We ran r²SCAN on NbV2Pt (P42/mmc) and found that its total DOS at the Fermi energy calculated with SOC is 0.90 per eV per atom and its E_coh with spin-orbit coupling is 5.63 eV per atom. We ran r²SCAN on Mg6PtCu5 (Cmmm) and found that its elastic shear modulus is 39.1 GPa, its elastic modulus (E) is 102 GPa, its Poisson's ratio ν is 0.30, its theoretical density is 5.98 g/cm3, its bulk modulus −V(∂P/∂V) is 84.3 GPa and its elastic anisotropy index Aᵁ is 3.2.